First-principles data

inverse trirutile Cr2WO6 in P42/mnm was studied in r2SCAN+U, where its highest phonon frequency equals 861 cm-1, its mean phonon frequency equals 416 cm-1, its Debye temperature of the mean phonon frequency equals 797 K, its widest phonon gap equals 62 cm-1, its zero point energy equals 77.3 meV/atom and its isochoric specific heat at 298 K equals 0.416 J/(g K). Within r2SCAN+rVV10, GeSeS in P21/c, no. 14 is found to have a highest phonon frequency of 405 cm-1, a highest longitudinal phonon frequency at gamma of 405 cm-1, a mean phonon frequency of 199 cm-1, a Debye temperature of the mean phonon frequency of 382 K, a widest phonon gap of 54 cm-1 and a zero point energy of 37.0 meV/atom. Within r2SCAN+rVV10, In5Bi3 in I4/mcm is found to have a highest phonon frequency of 109 cm-1, a mean phonon frequency of 60 cm-1, a Debye temperature of the mean phonon frequency of 115 K, a widest phonon gap of 0 cm-1, a zero point energy of 11.1 meV/atom and an isochoric specific heat at 298 K of 0.165 J/(g K). K2Cd(N3)4 in C2/m, no. 12 was studied in r2SCAN meta-GGA, where its highest phonon frequency equals 2257 cm-1 and its highest longitudinal phonon frequency at gamma equals 2257 cm-1. Within r2SCAN meta-GGA, MgPtF6 in R-3 is found to have a highest phonon frequency of 669 cm-1, a highest longitudinal phonon frequency at gamma of 669 cm-1, a mean phonon frequency of 322 cm-1, a Debye temperature of the mean phonon frequency of 618 K, a widest phonon gap of 151 cm-1 and a zero point energy of 59.9 meV/atom. Y2NiPdO6 in P21/c was studied in r2SCAN+U, where its highest phonon frequency equals 646 cm-1, its highest longitudinal phonon frequency at gamma equals 646 cm-1, its mean phonon frequency equals 343 cm-1, its Debye temperature of the mean phonon frequency equals 658 K, its widest phonon gap equals 11 cm-1 and its zero point energy equals 63.8 meV/atom. Within r2SCAN+U, Cs4KLiFe2F12 in R-3m, no. 166 is found to have a highest phonon frequency of 565 cm-1, a mean phonon frequency of 214 cm-1, a Debye temperature of the mean phonon frequency of 411 K, a widest phonon gap of 29 cm-1, a zero point energy of 39.8 meV/atom and an isochoric specific heat at 298 K of 0.483 J/(g K). Within r2SCAN meta-GGA, CaBi2O6 in P42/mnm (remark: may be too low, without LO-TO splitting) is found to have a highest phonon frequency of 665 cm-1. Within r2SCAN meta-GGA, Ta2O5 (tantalum pentoxide) in C2/m, no. 12 is found to have a highest phonon frequency of 1028 cm-1, a highest longitudinal phonon frequency at gamma of 1008 cm-1, a mean phonon frequency of 368 cm-1, a Debye temperature of the mean phonon frequency of 707 K, a widest phonon gap of 0 cm-1 and a zero point energy of 68.5 meV/atom. Ba2Ca2BiAsO in I4mm was studied in r2SCAN+rVV10, where its highest phonon frequency equals 366 cm-1, its highest longitudinal phonon frequency at gamma equals 344 cm-1, its mean phonon frequency equals 145 cm-1, its Debye temperature of the mean phonon frequency equals 278 K, its widest phonon gap equals 0 cm-1 and its zero point energy equals 26.9 meV/atom. Within r2SCAN meta-GGA, CoSn2 (cobalt distannide) in I4/mcm, no. 140 is found to have a highest phonon frequency of 225 cm-1, a mean phonon frequency of 131 cm-1, a Debye temperature of the mean phonon frequency of 252 K, a widest phonon gap of 0 cm-1, a zero point energy of 24.4 meV/atom and an isochoric specific heat at 298 K of 0.244 J/(g K). Within r2SCAN meta-GGA, NdNi2Al3 in P6/mmm, no. 191 is found to have a highest phonon frequency of 460 cm-1, a mean phonon frequency of 204 cm-1, a Debye temperature of the mean phonon frequency of 391 K, a widest phonon gap of 0 cm-1, a zero point energy of 38.0 meV/atom and an isochoric specific heat at 298 K of 0.398 J/(g K).